At the DFT-r2SCAN level, the AgInSbS4(101) surface (space group Imma) (outermost layer half a plane of Sb, subsurface Ag) shows a Δz of surface Sb (positive away from the slab center) of -0.25 angstrom.

According to DFT-r2SCAN, the K2Y4Cu4Se9(001) surface (space group C2/m) (outermost layer Se, subsurface Y, Se and Cu and, on the other side, outermost layer KCu, subsurface Se) has a surface energy γ̄ (mean of top and bottom surfaces) of 0.41 J/m^2 and a mean tensile surface stress τ (in-plane average) of 0.0 N/m.

At the r2SCAN+rVV10 level, the (011) surface of C8H4ClN2OTl (space group P21/c) (ending in N (out of ON) over half a plane of C, TlCl, O, O (out of ON) and C) shows a Δz of surface N (positive away from the slab center) of -0.06 angstrom.

According to DFT-r2SCAN, the Co3Ge2(10-11) surface (space group R-3m) (outermost layer CoGe, subsurface Ge) has a Δz of surface Ge (positive away from the slab center) of 0.07 angstrom and a Δz of surface Co (positive away from the slab center) of -0.16 angstrom.

At the r2SCAN+rVV10 level, AgPdBr4 (space group C2/c) shows a V/N of 25.8 Å3/atom.

According to DFT-r2SCAN, the Ti2AlC MAX phase(10-11) surface (outermost layer C, subsurface Al and, on the other side, outermost layer Al, subsurface Ti) has a surface energy γ̄ (mean of top and bottom surfaces) of 2.44 J/m^2 and a mean tensile surface stress τ (in-plane average) of 0.7 N/m.

At the DFT-HSE06 level, the BYNO(100) surface (space group Fm-3m) (outermost layer O, subsurface 2 Ba, from the bulk band edges) shows a VBM depth below vacuum of 4.95 eV.

According to r2SCAN+U+rVV10, MnGeCl4 (space group C2/m) has a V/N of 24.1 Å3/atom.

According to r2SCAN+rVV10, the Ba2YGaTe5(010) surface (space group Cmc2_1) (outermost layer half a plane of Te, subsurface Te) has a surface energy σ of 0.46 J/m^2.

According to r2SCAN with HSE06 band edges, a germanium antisite on the calcium site (Ge(Ca)) in tetragonal garnet calcium metagermanate (Wyckoff 8c, x = 0, y = 0, z = 0, in the chemical potential limit that most favors the defect) has a formation energy with the Fermi level at midgap of -1.20 eV.

At the r2SCAN with HSE06 band edges level, N on S's site in AuAsOS (space group P21) (site 2a at 0.22 0.2 0.81) (remark: further charges may be stable) shows a no. of unpaired electrons for defect charge 0 of 1 and a no. of unpaired electrons for defect charge -1 of 0.00.

According to DFT-HSE06, Zn on Ga's site next to a vacancy of In in InGaZnO4 (space group P2/m) (an ordered alloy) (remark: Zn_Ga–v_In(-4) can rearrange into a lower defect; Zn_Ga–v_In(-4) may not be converged; Zn_Ga–v_In can rearrange into a lower defect) has a net spin moment at charge -4 of 0 μ_B.

At the r2SCAN+rVV10 with HSE06 band edges level, N on S's site in InSbS3 (space group Pnma) (site 4c at 0.31 0.25 0.21, in the growth that favours it most) shows a formation energy with the Fermi level at midgap of 2.42 eV.

At the DFT-r2SCAN level, the dinickel silicide(001) surface (space group Pnma) (outermost layer Ni, subsurface Si) shows a surface energy σ of 2.23 J/m^2.

According to DFT-r2SCAN, a dilute Pd impurity in Ti2Ge3Si (space group Pmma) (remark: it replaces Si; with a chemical potential of -0.27 eV for the replaced atom) has a solution enthalpy referenced to the pure solute element of -1.06 eV.

According to DFT-HSE06, Te vacancy in Ge3Te2Se (space group P-3m1) (remark: further charges may be stable) has a charge-state transition level (2+/0) referenced to the VBM of 0.23 eV and a charge-state transition level (2+/0) under the CBM of 0.19 eV.